Q: What does r2SCAN+rVV10 give for melt-quenched amorphous Se0.61S0.31In0.08 (remark: a learned potential made the glass; its conductivities tend to be high)?
A: The minimum thermal conductivity at 300 K (Cahill-Pohl model) is 0.27 W m⁻¹ K⁻¹, the high-temperature k_min from the Cahill model is 0.27 W m⁻¹ K⁻¹, the longitudinal speed of sound is 2.21 km/s and the transverse sound velocity is 1.20 km/s.

Q: What does DFT-r2SCAN give for a-Co0.59Ta0.2Fe0.15B0.06 (remark: a learned potential made the glass)?
A: The volumetric mass density is 11.0 g/cm³.

Task: estimate the DFT-r2SCAN result for amorphous Mo67Si33 (remark: a learned potential made the glass; some cells are partly ordered).
Answer: phonon heat capacity C_v(100 K) in the harmonic approximation 0.171 J/(g K), phonon heat capacity C_v(150 K) in the harmonic approximation 0.234 J/(g K), phonon heat capacity C_v(200 K) in the harmonic approximation 0.270 J/(g K), phonon heat capacity C_v(250 K) in the harmonic approximation 0.291 J/(g K), phonon heat capacity C_v(300 K) in the harmonic approximation 0.304 J/(g K) and phonon heat capacity C_v(400 K) in the harmonic approximation 0.318 J/(g K)

Task: estimate the DFT-HSE06 result for the Cl interstitial (Cl_i) in melt-quenched amorphous O-Si-N (36.4 at.% Si and 18.2 at.% N, balance O) (remark: this method missed its lab check in oxides; a learned potential made the glass; HSE06 spreads holes too much in silica).
Answer: spread (1σ) across sites of the vertical defect level above E_v for charge +1 to 0 0.43 eV and spread (1σ) across sites of the vertical defect level above E_v for charge 0 to -1 0.65 eV